Formula & Symmetry & System & Functional & Remark & Energy of formation [eV] \\
\hline
monoclinic NbW$_4$S$_{10}$ & Cm, #8 & neutral S monovacancy (site 3 of 10), 30-site supercell, all Δμ = 0 relative to the elemental phases & rVV10 & - & 3.17 \\
trigonal Sr$_3$Ti$_2$SnO$_9$ & P$\bar{3}$m1, #164 & neutral Sr monovacancy (site 2 of 2), 30-site supercell, all Δμ = 0 relative to the elemental phases & DFT-LDA & doubtful: it includes the strain energy of another functional's geometry & 9.45 \\
VMoC & P3m1 & neutral Mo vacancy, 27-atom cell, from the pure elements & DFT-LDA & doubtful: it includes the strain energy of another functional's geometry & 4.21 \\
tetragonal HfAuAg & I4mm, #107 & neutral Ag monovacancy, 27-site supercell, all Δμ = 0 relative to the elemental phases & PET-OMat-S (machine-learned potential) & - & 1.06 \\
hexagonal VNi$_7$ & P$\bar{6}$m2, #187 & neutral Ni monovacancy (site 2 of 3), Ni-rich case, periodic cell with 24 atoms & optB88-vdW & doubtful: it includes the strain energy of another functional's geometry & 1.40 \\
monoclinic La$_2$Zn$_2$In$_3$ & P2$_1$/m, #11 & neutral In monovacancy (6-fold site), 28-site supercell, all Δμ = 0 relative to the elemental phases & DFT (PBEsol) & - & 1.96 \\
rhombohedral RbK2LaBr6 & R3, no. 146 & V_La^{×} center, relative to the pure elements, supercell of 40 atoms & MS1 & doubtful: it includes the strain energy of another functional's geometry & 11.15 \\
monoclinic K$_4$AgAuP$_2$ & C2/m, #12 & neutral Au interstitial, 32-site supercell, all Δμ = 0 relative to the elemental phases & hybrid DFT (HSE06) & doubtful: it includes the strain energy of another functional's geometry & 1.78 \\